DFT results

Crystal	Case	Method	Remark	Quadrupole coupling C_Q of ⁶⁷Zn [MHz]
amorphous oxide with a metal composition of In:Ga:Zn = 1:1:2	Zn atom (bonded to 4 O at 1.92 to 2.10 Å), undefected host, quenched structure no. 5	r2SCAN with semicore states	such values missed their lab check; a learned potential made the glass	24.5
amorphous InGaZnO4	Zn atom (bonded to 4 O at 1.94 to 2.07 Å), defect-free, quenched sample 6	r2SCAN with semicore states	such values missed their lab check; a learned potential made the glass	41.9